* tetragonal ordered CsI₀.₅Br₀.₅ (P4/mmm): PBEsol+D3 energy of mixing from CsBr and CsI in the Pm-3m structure 14.53 meV/atom